Computed values

MgMoO3 (P-1) was studied in HSE06, where its bulk modulus in HSE06 equals 183 GPa, its shear modulus in HSE06 equals 92 GPa and its Young's modulus in HSE06 equals 237 GPa.
Within Tsu-Esaki tunnelling with the PBEsol/HSE06 barrier and PBEsol band mass, the TiC/HfO2/SiO2 structure (t_HfO2 = 2.1 nm, t_SiO2 = 0.5 nm) whose cap plane contains 2 Zr, oxygen plane 3 empty site(s), contact plane 4 empty site(s) and second plane 2 N plus 1 O is found to have a log10 of the gate leakage of -3.99 A/cm².
Within r²SCAN+rVV10, tetragonal PbTiO3 (P4mm) is found to have a formation energy of -2.61 eV per atom. Experimentally, PbTiO3 (P4mm) has a formation enthalpy of -1145.2 kJ/mol, or -2.3738 eV/atom (tetragonal, 298 K).
Within HSE06 momentum matrix elements and transition energies, the C–Si complex in Al18Ga18N36 is found to have a radiative electron capture coefficient of 3.87 10⁻¹³ cm³/s.
Within derived from our DFT code (HSE06), and from the study of doping limits (r²SCAN, against HSE06's band edges), TlI (Fm-3m) is found to have a span between the two doping limits of 2.63 eV.
lithium-doped SnS with a dopant concentration of 10^18.32 cm⁻³, annealed at 250 °C after growth at 350 °C, an anion share of 1 and a hydrogen partial pressure of 10^−2 bar was studied in HSE (33% exact exchange) defect energies in mass action (remark: hydrogen from H2 or its compound with the anion, whichever gives it the lower chemical potential), where its log10 of the holes per cm³ equals 18.54, its log10 of the solubility per cm³ equals 19.50 and its supersaturation equals -0.277 eV.
C11b HfPd2 was studied in r2SCAN, where its density equals 12.91 g/cm³, its energy above competing phases equals 7 meV/atom and its states at Fermi level equals 0.59 per eV per atom.
KLu4Au5 (P4/mmm) was studied in r²SCAN+rVV10, where its volume equals 22.6 Å³ per atom.
Within r2SCAN, RbAcMo2O8 (I4/m) is found to have an electron self-trapping energy of 0.87 eV, a depth of the self-trapped electron's level of 1.98 eV and a depth of the level of an electron self-trapped on Mo of 1.98 eV.
Within our DFT code (r²SCAN), ZnTe containing 10^19.95 As atoms/cm³, grown at 1000 °C and anion richness 0.15 (0 = anion-poor, 1 = anion-rich) is found to have a log10 of the holes per cm³ of 19.95, an acceptor level of 0.0447 eV, a log10 of the compensating charge per cm³ of 15.87 and a supersaturation of -0.339 eV.
Li2BeSiO4 (Pc) was studied in r2SCAN, where its density equals 2.72 g/cm³, its energy above competing phases equals -36 meV/atom and its cohesive energy equals 5.70 eV/atom. Experiment gives it a density of 2.688 g/cm³ (liberite).
Within r2SCAN, the (001) surface of HfIrPt (Pnma) is found to have a work function of 3.84 eV.
Within r2SCAN, SrS3 (P-421m) is found to have a density of 3.38 g/cm³ and a cohesive energy of 3.86 eV/atom.
Within VASP (PBE, k-mesh), the NV⁻ center in diamond under (−0.25, −0.25, 0)% strain is found to have a radiative lifetime of 37.5 ns and a Stark dipole along z of 2.60 D.
Within PBE0, RbBeVO4 (F-43m) is found to have a net magnetic moment of 0.00 μB per atom.
A (110)-oriented surface of Pt2BeZn (Fm-3m) was studied in PBE, where its surface energy equals 1.19 J/m².